[DD-r²SCAN] 4H-SiC, defect pair of S at the C position and a C vacancy, hexagonal–hexagonal C site pair, spin magnetic moment per defect of 1 μB at charge +1 and 0 μB at charge 0 (remark: such values missed their lab check): Franck–Condon shift d_FC in charge state +1, from the geometry of charge state 0 = 0.54 eV, Huang–Rhys factor for lattice relaxation after the charge-state change 0 → +1, evaluated in charge state +1 = 13, effective phonon energy ħΩ in charge state +1, along the +1/0 configuration coordinate = 38 meV, Franck–Condon shift d_FC in charge state 0, from the geometry of charge state +1 = 0.59 eV, Huang–Rhys factor for lattice relaxation after the charge-state change +1 → 0, evaluated in charge state 0 = 12, effective phonon energy ħΩ in charge state 0, along the +1/0 configuration coordinate = 43 meV
[HISS] hexagonal La2O3 (space group P-3m1, #164), C at the O position, total spin moment of 1 μB in the +1 charge state and 2 μB in the 0 charge state, with a metastable structure in the +1 charge state (remark: one charge is never the lowest (negative U); a lower electronic state was found; such values missed their lab check): Franck–Condon shift d_FC in charge state +1, from the geometry of charge state 0 = 0.81 eV, Huang–Rhys factor for lattice relaxation after the charge-state change 0 → +1, evaluated in charge state +1 = 26, effective phonon energy ħΩ in charge state +1, along the +1/0 configuration coordinate = 24 meV, Franck–Condon shift d_FC in charge state 0, from the geometry of charge state +1 = 0.83 eV, Huang–Rhys factor for lattice relaxation after the charge-state change +1 → 0, evaluated in charge state 0 = 26, effective phonon energy ħΩ in charge state 0, along the +1/0 configuration coordinate = 25 meV
[r²SCAN] zinc-blende GaAs (space group F-43m), Cu on Ga's site next to interstitial H, net spin 1 μB at charge 0 and 0 μB at charge -1 (remark: depends on the cell's size; such values missed their lab check): Franck–Condon shift d_FC in charge state 0, from the geometry of charge state -1 = 0.05 eV, Huang–Rhys factor for lattice relaxation after the charge-state change -1 → 0, evaluated in charge state 0 = 3.2, effective phonon energy ħΩ in charge state 0, along the 0/-1 configuration coordinate = 13 meV, Franck–Condon shift d_FC in charge state -1, from the geometry of charge state 0 = 0.06 eV, Huang–Rhys factor for lattice relaxation after the charge-state change 0 → -1, evaluated in charge state -1 = 3.5, effective phonon energy ħΩ in charge state -1, along the 0/-1 configuration coordinate = 14 meV
[r²SCAN] monoclinic HfO2 (space group P21/c), S on O's site next to a vacancy of O, on the O site with 3 Hf neighbours at a mean 2.08 Å and the O site with 3 Hf neighbours at a mean 2.08 Å, net spin 0 μB at charge +2 and 1 μB at charge +1, in a metastable form at charge +1 (remark: it has rearranged away from the named sites; such values missed their lab check): Franck–Condon shift d_FC in charge state +2, from the geometry of charge state +1 = 1.12 eV, Huang–Rhys factor for lattice relaxation after the charge-state change +1 → +2, evaluated in charge state +2 = 44, effective phonon energy ħΩ in charge state +2, along the +2/+1 configuration coordinate = 21 meV, Franck–Condon shift d_FC in charge state +1, from the geometry of charge state +2 = 0.87 eV, Huang–Rhys factor for lattice relaxation after the charge-state change +2 → +1, evaluated in charge state +1 = 34, effective phonon energy ħΩ in charge state +1, along the +2/+1 configuration coordinate = 19 meV
[HSE] beta-Si3N4 (space group P63/m, #176), defect pair of antisite Si on the N sublattice and H in an interstitial position, N site surrounded by 3 Si atoms averaging 1.74 Å away, m_tot(q = +2) = 0 μB, m_tot(q = +1) = 1 μB, q = +2 not in its ground-state configuration (remark: one charge is never the lowest (negative U); the pair isn't bound at some charges; such values missed their lab check): Franck–Condon shift d_FC in charge state +2, from the geometry of charge state +1 = 1.41 eV, Huang–Rhys factor for lattice relaxation after the charge-state change +1 → +2, evaluated in charge state +2 = 30, effective phonon energy ħΩ in charge state +2, along the +2/+1 configuration coordinate = 42 meV, Franck–Condon shift d_FC in charge state +1, from the geometry of charge state +2 = 1.70 eV, Huang–Rhys factor for lattice relaxation after the charge-state change +2 → +1, evaluated in charge state +1 = 40, effective phonon energy ħΩ in charge state +1, along the +2/+1 configuration coordinate = 39 meV
[r²SCAN] α-quartz SiO2 (space group P3221, #154), defect pair of P at the Si position and an O interstitial, total spin moment of 1 μB in the 0 charge state and 0 μB in the -1 charge state, with a metastable structure in the -1 charge state (remark: such values missed their lab check): Franck–Condon shift d_FC in charge state 0, from the geometry of charge state -1 = 1.47 eV, Huang–Rhys factor for lattice relaxation after the charge-state change -1 → 0, evaluated in charge state 0 = 38, effective phonon energy ħΩ in charge state 0, along the 0/-1 configuration coordinate = 32 meV, Franck–Condon shift d_FC in charge state -1, from the geometry of charge state 0 = 1.63 eV, Huang–Rhys factor for lattice relaxation after the charge-state change 0 → -1, evaluated in charge state -1 = 40, effective phonon energy ħΩ in charge state -1, along the 0/-1 configuration coordinate = 34 meV
[HSE] GaN, defect pair of F at the N position and H in an interstitial position, total magnetic moment 0 μB for q = +3 and 1 μB for q = +2 (remark: one charge is never the lowest (negative U); the pair isn't bound at some charges; such values missed their lab check): Franck–Condon shift d_FC in charge state +3, from the geometry of charge state +2 = 1.22 eV
[DD-r²SCAN] wurtzite BeO, Li at the Be position, total magnetic moment 2 μB for q = +1 and 1 μB for q = 0 (remark: from an extrapolated curve; such values missed their lab check): Franck–Condon shift d_FC in charge state +1, from the geometry of charge state 0 = 1.43 eV, Huang–Rhys factor for lattice relaxation after the charge-state change 0 → +1, evaluated in charge state +1 = 15
[HSE] C (space group Fd-3m), Au on C's site, net spin 2 μB at charge -1 and 1 μB at charge -2 (remark: such values missed their lab check): Franck–Condon shift d_FC in charge state -1, from the geometry of charge state -2 = 0.15 eV, Huang–Rhys factor for lattice relaxation after the charge-state change -2 → -1, evaluated in charge state -1 = 5.2, effective phonon energy ħΩ in charge state -1, along the -1/-2 configuration coordinate = 28 meV, Franck–Condon shift d_FC in charge state -2, from the geometry of charge state -1 = 0.14 eV, Huang–Rhys factor for lattice relaxation after the charge-state change -1 → -2, evaluated in charge state -2 = 4.8, effective phonon energy ħΩ in charge state -2, along the -1/-2 configuration coordinate = 30 meV
[HSE] MgO, N at the O position, total magnetic moment 1 μB for q = +2 and 2 μB for q = +1 (remark: one charge is never the lowest (negative U); a lower electronic state was found; from an extrapolated curve; such values missed their lab check): Franck–Condon shift d_FC in charge state +2, from the geometry of charge state +1 = 2.43 eV
[DD-r²SCAN] ordered Hf0.5Zr0.5O2 (space group Pc, #7), Ti at the Hf position, total magnetic moment 1 μB for q = +1 and 0 μB for q = 0 (remark: the same atoms are lower as another defect; from an extrapolated curve; such values missed their lab check): Franck–Condon shift d_FC in charge state +1, from the geometry of charge state 0 = 1.21 eV, Huang–Rhys factor for lattice relaxation after the charge-state change 0 → +1, evaluated in charge state +1 = 35
[r²SCAN] AlN, Sr at the Al position, total magnetic moment 2 μB for q = +1 and 1 μB for q = 0 (remark: such values missed their lab check): Franck–Condon shift d_FC in charge state +1, from the geometry of charge state 0 = 0.42 eV, Huang–Rhys factor for lattice relaxation after the charge-state change 0 → +1, evaluated in charge state +1 = 9.2, effective phonon energy ħΩ in charge state +1, along the +1/0 configuration coordinate = 29 meV, Franck–Condon shift d_FC in charge state 0, from the geometry of charge state +1 = 0.45 eV, Huang–Rhys factor for lattice relaxation after the charge-state change +1 → 0, evaluated in charge state 0 = 9.7, effective phonon energy ħΩ in charge state 0, along the +1/0 configuration coordinate = 32 meV
[HISS] InGaZnO4 (space group P2/m, #10), defect pair of Li at the Zn position and N at the O position, ordered cation arrangement, at the O site with 2 Ga and 2 Zn nearest neighbours, mean distance 2.03 Å, net magnetization 0 μB in charge state 0 and 1 μB in charge state -1, metastable structure in charge state 0 (remark: one charge is never the lowest (negative U); a lower electronic state was found; such values missed their lab check): Franck–Condon shift d_FC in charge state 0, from the geometry of charge state -1 = 0.84 eV, Huang–Rhys factor for lattice relaxation after the charge-state change -1 → 0, evaluated in charge state 0 = 21, effective phonon energy ħΩ in charge state 0, along the 0/-1 configuration coordinate = 33 meV, Franck–Condon shift d_FC in charge state -1, from the geometry of charge state 0 = 0.99 eV, Huang–Rhys factor for lattice relaxation after the charge-state change 0 → -1, evaluated in charge state -1 = 23, effective phonon energy ħΩ in charge state -1, along the 0/-1 configuration coordinate = 37 meV
[HSE] ZnSe, antisite Se on the Zn sublattice, total magnetic moment 0 μB for q = +2 and 1 μB for q = +1 (remark: such values missed their lab check): Franck–Condon shift d_FC in charge state +2, from the geometry of charge state +1 = 0.72 eV, Huang–Rhys factor for lattice relaxation after the charge-state change +1 → +2, evaluated in charge state +2 = 45, effective phonon energy ħΩ in charge state +2, along the +2/+1 configuration coordinate = 15 meV, Franck–Condon shift d_FC in charge state +1, from the geometry of charge state +2 = 0.94 eV, Huang–Rhys factor for lattice relaxation after the charge-state change +2 → +1, evaluated in charge state +1 = 59, effective phonon energy ħΩ in charge state +1, along the +2/+1 configuration coordinate = 15 meV
[HSE] ZnO, P at the O position, total spin moment of 0 μB in the +5 charge state and 1 μB in the +4 charge state, with a metastable structure in the +5 charge state (remark: it has rearranged away from the named sites; the same atoms are lower as another defect; one charge is never the lowest (negative U); an unsure charge correction; from an extrapolated curve; such values missed their lab check): Franck–Condon shift d_FC in charge state +4, from the geometry of charge state +5 = 1.02 eV, Huang–Rhys factor for lattice relaxation after the charge-state change +5 → +4, evaluated in charge state +4 = 50
[r²SCAN] Si, defect pair of a substitutional Ge impurity and N in an interstitial position, total spin moment of 1 μB in the 0 charge state and 0 μB in the -1 charge state, with a metastable structure in the 0 charge state (remark: such values missed their lab check): Franck–Condon shift d_FC in charge state 0, from the geometry of charge state -1 = 0.09 eV, Huang–Rhys factor for lattice relaxation after the charge-state change -1 → 0, evaluated in charge state 0 = 4.5, effective phonon energy ħΩ in charge state 0, along the 0/-1 configuration coordinate = 20 meV, Franck–Condon shift d_FC in charge state -1, from the geometry of charge state 0 = 0.11 eV, Huang–Rhys factor for lattice relaxation after the charge-state change 0 → -1, evaluated in charge state -1 = 6.6, effective phonon energy ħΩ in charge state -1, along the 0/-1 configuration coordinate = 17 meV
[DD-r²SCAN] CdTe, Pb at the Cd position, total magnetic moment 1 μB for q = +1 and 0 μB for q = 0 (remark: such values missed their lab check): Franck–Condon shift d_FC in charge state +1, from the geometry of charge state 0 = 0.20 eV, Huang–Rhys factor for lattice relaxation after the charge-state change 0 → +1, evaluated in charge state +1 = 16, effective phonon energy ħΩ in charge state +1, along the +1/0 configuration coordinate = 12 meV, Franck–Condon shift d_FC in charge state 0, from the geometry of charge state +1 = 0.23 eV, Huang–Rhys factor for lattice relaxation after the charge-state change +1 → 0, evaluated in charge state 0 = 17, effective phonon energy ħΩ in charge state 0, along the +1/0 configuration coordinate = 12 meV
[DD-r²SCAN] bixbyite In2O3 (space group Ia-3, #206), C at the O position, total magnetic moment 1 μB for q = +3 and 0 μB for q = +2 (remark: it has rearranged away from the named sites; a lower state was found; one charge is never the lowest (negative U); from an extrapolated curve; such values missed their lab check): Franck–Condon shift d_FC in charge state +2, from the geometry of charge state +3 = 1.05 eV, Huang–Rhys factor for lattice relaxation after the charge-state change +3 → +2, evaluated in charge state +2 = 50
[HSE] alpha-Al2O3, Co at the Al position, total magnetic moment 3 μB for q = -1 and 2 μB for q = -2 (remark: such values missed their lab check): Franck–Condon shift d_FC in charge state -1, from the geometry of charge state -2 = 1.14 eV, Huang–Rhys factor for lattice relaxation after the charge-state change -2 → -1, evaluated in charge state -1 = 14, effective phonon energy ħΩ in charge state -1, along the -1/-2 configuration coordinate = 72 meV, Franck–Condon shift d_FC in charge state -2, from the geometry of charge state -1 = 1.09 eV, Huang–Rhys factor for lattice relaxation after the charge-state change -1 → -2, evaluated in charge state -2 = 14, effective phonon energy ħΩ in charge state -2, along the -1/-2 configuration coordinate = 69 meV
[HISS] zinc-blende Si0.5Ge0.5 (space group F-43m, #216), defect pair of P at the Si position and a Ge vacancy, ordered alloy, total magnetic moment 1 μB for q = 0 and 0 μB for q = -1 (remark: the same atoms are lower as another defect; such values missed their lab check): Franck–Condon shift d_FC in charge state 0, from the geometry of charge state -1 = 0.39 eV, Huang–Rhys factor for lattice relaxation after the charge-state change -1 → 0, evaluated in charge state 0 = 26, effective phonon energy ħΩ in charge state 0, along the 0/-1 configuration coordinate = 15 meV, Franck–Condon shift d_FC in charge state -1, from the geometry of charge state 0 = 0.39 eV, Huang–Rhys factor for lattice relaxation after the charge-state change 0 → -1, evaluated in charge state -1 = 24, effective phonon energy ħΩ in charge state -1, along the 0/-1 configuration coordinate = 17 meV
[DD-r²SCAN] Ge, defect pair of a substitutional B impurity and a monovacancy, total magnetic moment 0 μB for q = -1 and 1 μB for q = -2 (remark: the spin is unsure; the pair isn't bound at some charges; depends on the cell's size; such values missed their lab check): Franck–Condon shift d_FC in charge state -1, from the geometry of charge state -2 = 0.03 eV, Huang–Rhys factor for lattice relaxation after the charge-state change -2 → -1, evaluated in charge state -1 = 3.1, effective phonon energy ħΩ in charge state -1, along the -1/-2 configuration coordinate = 10 meV, Franck–Condon shift d_FC in charge state -2, from the geometry of charge state -1 = 0.04 eV, Huang–Rhys factor for lattice relaxation after the charge-state change -1 → -2, evaluated in charge state -2 = 4.1, effective phonon energy ħΩ in charge state -2, along the -1/-2 configuration coordinate = 11 meV
[DD-r²SCAN] anatase TiO2, vanadium at the Ti position, total magnetic moment 0 μB for q = +1 and 1 μB for q = 0 (remark: such values missed their lab check): Franck–Condon shift d_FC in charge state +1, from the geometry of charge state 0 = 0.92 eV, Huang–Rhys factor for lattice relaxation after the charge-state change 0 → +1, evaluated in charge state +1 = 18, effective phonon energy ħΩ in charge state +1, along the +1/0 configuration coordinate = 44 meV, Franck–Condon shift d_FC in charge state 0, from the geometry of charge state +1 = 1.12 eV, Huang–Rhys factor for lattice relaxation after the charge-state change +1 → 0, evaluated in charge state 0 = 22, effective phonon energy ħΩ in charge state 0, along the +1/0 configuration coordinate = 44 meV
[r²SCAN] monoclinic ZrO2, Zn at the Zr position, total magnetic moment 2 μB for q = +2 and 1 μB for q = +1 (remark: the same atoms are lower as another defect; one charge is never the lowest (negative U); from an extrapolated curve; such values missed their lab check): Franck–Condon shift d_FC in charge state +2, from the geometry of charge state +1 = 0.69 eV, Huang–Rhys factor for lattice relaxation after the charge-state change +1 → +2, evaluated in charge state +2 = 19
[r²SCAN] rhombohedral perovskite LaAlO3, N at the O position, total spin moment of 0 μB in the +3 charge state and 1 μB in the +2 charge state, with a metastable structure in the +2 charge state (remark: it has rearranged away from the named sites; one charge is never the lowest (negative U); from an extrapolated curve; such values missed their lab check): Franck–Condon shift d_FC in charge state +3, from the geometry of charge state +2 = 1.57 eV, Franck–Condon shift d_FC in charge state +2, from the geometry of charge state +3 = 4.16 eV